DFT results

Ti2AlC in P6_3/mmc, hexagonal, oxygen interstitial migration, along the fastest axis, parallel to the (001) plane, H2O and H2 partial pressures of 1 bar each, dilute-solution approximation, compound formation neglected
functional: r²SCAN+rVV10 + harmonic transition-state theory on rescaled r²SCAN geometries and vibrations
remark: not checked against measurements; one saddle of the network is mostly a move of host atoms, with an assumed prefactor; reaching this path from the most stable site may cost more; beyond the dilute limit, so only a formal value
log10 P (permeability in atoms/m/s, T = 100 °C): 25.9
log10 P (permeability in atoms/m/s, T = 400 °C): 23.5
log10 P (permeability in atoms/m/s, T = 800 °C): 22.5

hafnium nitride (HfN) in Fm-3m, cubic, hydrogen interstitial migration, in H2 at 1 bar, quantum tunnelling not included, treated as a dilute solid solution with no compound phases
functional: PBEsol + harmonic transition-state theory on rescaled r²SCAN geometries and vibrations
remark: not checked against measurements
log10 P (permeability in atoms/m/s, T = 100 °C): -20.6
log10 P (permeability in atoms/m/s, T = 400 °C): -2.8
log10 P (permeability in atoms/m/s, T = 800 °C): 5.5

tungsten (W) in Pm-3n, cubic, oxygen interstitial migration, p(O2) = 1 bar, dilute-solution approximation, compound formation neglected
functional: r²SCAN + harmonic transition-state theory
remark: this method missed its lab check on diffusivities
log10 P (permeability in atoms/m/s, T = 400 °C): 10.9
log10 P (permeability in atoms/m/s, T = 800 °C): 13.4

IrAl in Pm-3m, cubic, sulfur interstitial migration, p(H2S) = p(H2) = 1 bar, assuming a dilute solution and no compound formation
functional: PBEsol + harmonic transition-state theory on rescaled r²SCAN geometries and vibrations
remark: not checked against measurements; the real crystal is probably full of vacancies, unlike this ideal one; the small cell strains the interstitial, raising its energy; the small cell strains the saddle, raising its energy
log10 P (permeability in atoms/m/s, T = 100 °C): -77.5
log10 P (permeability in atoms/m/s, T = 400 °C): -34.2
log10 P (permeability in atoms/m/s, T = 800 °C): -14.1

titanium carbide (TiC) in Fm-3m, cubic, boron interstitial migration, p(B2H6) = p(H2) = 1 bar, assuming a dilute solution and no compound formation
functional: r²SCAN+rVV10 + harmonic transition-state theory on rescaled r²SCAN geometries and vibrations
remark: not checked against measurements
log10 P (permeability in atoms/m/s, T = 100 °C): -15.1
log10 P (permeability in atoms/m/s, T = 400 °C): 3.9
log10 P (permeability in atoms/m/s, T = 800 °C): 12.9

rhodium (Rh) in Fm-3m, cubic, oxygen interstitial migration, p(O2) = 1 bar, dilute-solution approximation, compound formation neglected
functional: r²SCAN + harmonic transition-state theory
remark: this method missed its lab check on diffusivities
log10 P (permeability in atoms/m/s, T = 100 °C): -17.2
log10 P (permeability in atoms/m/s, T = 400 °C): -1.5
log10 P (permeability in atoms/m/s, T = 800 °C): 5.8

titanium aluminide (TiAl) in P4/mmm, tetragonal, hydrogen interstitial migration, tunneling neglected, fastest direction, which lies in the (001) plane, at 1 bar H2, assuming a dilute solution and no compound formation
functional: r²SCAN+rVV10 + harmonic transition-state theory on rescaled r²SCAN geometries and vibrations
remark: not checked against measurements; run without spin, though r2SCAN would give the crystal moments
log10 P (permeability in atoms/m/s, T = 400 °C): 15.9
log10 P (permeability in atoms/m/s, T = 800 °C): 17.1

Ir in Fm-3m, C migration by the interstitial mechanism, under 1 bar each of CH4 and H2, as if the solution stayed dilute and no compound formed
functional: RPBE + harmonic transition-state theory on rescaled r²SCAN geometries and vibrations
remark: the same calculation in r2SCAN missed its lab check on diffusivities
log10 P (permeability in atoms/m/s, T = 100 °C): -40.2
log10 P (permeability in atoms/m/s, T = 400 °C): -9.9
log10 P (permeability in atoms/m/s, T = 800 °C): 4.4

Mo3Al in Pm-3n, cubic, oxygen interstitial migration, p(O2) = 1 bar, dilute-solution approximation, compound formation neglected
functional: r²SCAN+rVV10 + harmonic transition-state theory on rescaled r²SCAN geometries and vibrations
remark: not checked against measurements
log10 P (permeability in atoms/m/s, T = 100 °C): 13.0
log10 P (permeability in atoms/m/s, T = 400 °C): 15.3
log10 P (permeability in atoms/m/s, T = 800 °C): 16.4

rhodium aluminide (RhAl) in Pm-3m, cubic, chlorine interstitial migration, p(HCl) = p(H2) = 1 bar, assuming a dilute solution and no compound formation
functional: r²SCAN + harmonic transition-state theory
remark: not checked against measurements; the small cell strains the interstitial, raising its energy; the small cell strains the saddle, raising its energy
log10 P (permeability in atoms/m/s, T = 100 °C): -98.9
log10 P (permeability in atoms/m/s, T = 400 °C): -47.1
log10 P (permeability in atoms/m/s, T = 800 °C): -23.0

Al in Fm-3m, F migration by the interstitial mechanism, under 1 bar each of HF and H2, as if the solution stayed dilute and no compound formed
functional: PBEsol + harmonic transition-state theory on rescaled r²SCAN geometries and vibrations
remark: not checked against measurements
log10 P (permeability in atoms/m/s, T = 100 °C): 2.7
log10 P (permeability in atoms/m/s, T = 400 °C): 9.6
log10 P (permeability in atoms/m/s, T = 800 °C): 12.9

niobium trialuminide (NbAl3) in I4/mmm, tetragonal, fluorine interstitial migration, fastest direction, in the (001) plane, at 1 bar F2, assuming a dilute solution and no compound formation
functional: r²SCAN+rVV10 + harmonic transition-state theory on rescaled r²SCAN geometries and vibrations
remark: not checked against measurements; a lower path may have been missed; the barrier differs much at the rougher settings that chose the path; beyond the dilute limit, so only a formal value
log10 P (permeability in atoms/m/s, T = 100 °C): 22.4
log10 P (permeability in atoms/m/s, T = 400 °C): 20.5
log10 P (permeability in atoms/m/s, T = 800 °C): 19.8

ScAl in Pm-3m, cubic, chlorine interstitial migration, p(HCl) = p(H2) = 1 bar, assuming a dilute solution and no compound formation
functional: RPBE + harmonic transition-state theory on rescaled r²SCAN geometries and vibrations
remark: not checked against measurements
log10 P (permeability in atoms/m/s, T = 100 °C): -27.7
log10 P (permeability in atoms/m/s, T = 400 °C): -7.5
log10 P (permeability in atoms/m/s, T = 800 °C): 1.9

tungsten mononitride (WN) in Pm-3m, cubic, fluorine interstitial migration, at rest F takes a site of N and pushes that atom out, under 1 bar of F2, as if the solution stayed dilute and no compound formed
functional: RPBE + harmonic transition-state theory on rescaled r²SCAN geometries and vibrations
remark: not checked against measurements; the lowest interstitial has a host atom off its site, which may take a high barrier to reach; in the undisturbed crystal it would dissolve less, bind to vacancies much more strongly and perhaps move faster; a lower path may have been missed; reaching this path from the most stable site may cost more
log10 P (permeability in atoms/m/s, T = 800 °C): -0.7

CuAl2 in I4/mcm, I migration by the interstitial mechanism, on the way I takes a site of Al and pushes that atom out, in the fastest direction, along [001], under 1 bar each of HI and H2, as if the solution stayed dilute and no compound formed
functional: r²SCAN+rVV10 + harmonic transition-state theory on rescaled r²SCAN geometries and vibrations
remark: not checked against measurements; the small cell strains the interstitial, raising its energy; the small cell strains the saddle, raising its energy; the whole cell distorts at a saddle, so it may depend much on the cell's size; one saddle of the network is mostly a move of host atoms, with an assumed prefactor
log10 P (permeability in atoms/m/s, T = 100 °C): -53.6
log10 P (permeability in atoms/m/s, T = 400 °C): -22.3
log10 P (permeability in atoms/m/s, T = 800 °C): -7.6

platinum dialuminide (PtAl2) in Fm-3m, cubic, oxygen interstitial migration, p(H2O) = p(H2) = 1 bar, assuming a dilute solution and no compound formation
functional: RPBE + harmonic transition-state theory on rescaled r²SCAN geometries and vibrations
remark: not checked against measurements; a lower, broken-up form of the interstitial isn't counted
log10 P (permeability in atoms/m/s, T = 100 °C): 5.3
log10 P (permeability in atoms/m/s, T = 400 °C): 12.1
log10 P (permeability in atoms/m/s, T = 800 °C): 15.4